the step 1,3-cyclohexadiene* → cyclo[CH2CHCHCHCHCH]* + H* on Ru(0001) bearing a precoverage of 2.0 CH2CHCHCH2 per nm² (1.02 nm² cell, chd: 1,3-cyclohexadiene) was studied in harmonic transition-state theory on RPBE//rev-vdW-DF2 (remark: the barrier may be too high, as the path starts above the reactants' lowest state; any barrier to entering the layer is left out; may be too fast, as any rise to the separated fragments isn't counted), where its log10 γ (reaction probability per gas-phase collision with the surface, no blocking by the layer, 300 °C) equals -7.8. Within harmonic transition-state theory on r2SCAN+rVV10//rev-vdW-DF2, H2_ads → 2 H_ads on Ir(211) (preadsorbed Cp, 2.2 nm⁻²) (1.82 nm² cell) (remark: the same calculation in rev-vdW-DF2 missed its lab check on clean surfaces' barriers; any barrier to entering the layer is left out; the saddle is mainly another motion than the bond's breaking) is found to have a log10 γ (reaction probability per gas-phase collision with the surface, no blocking by the layer, 300 °C) of -0.7.